Calculations on Zn7W (Fm-3m) with r2SCAN yield a 11 component of the elastic stiffness tensor in Voigt notation of 171 GPa, a 12 component of the elastic stiffness tensor in Voigt notation of 101 GPa and a 44 component of the elastic stiffness tensor in Voigt notation of 79.4 GPa.

Calculations on Mg2CdZnSe4 (I-42m) with r²SCAN+rVV10 yield a 11 component of the elastic stiffness tensor in Voigt notation of 70.5 GPa, a 12 component of the elastic stiffness tensor in Voigt notation of 48.6 GPa, a 13 component of the elastic stiffness tensor in Voigt notation of 47.9 GPa, a 33 component of the elastic stiffness tensor in Voigt notation of 67.8 GPa, a 44 component of the elastic stiffness tensor in Voigt notation of 26.9 GPa and a 66 component of the elastic stiffness tensor in Voigt notation of 27.5 GPa.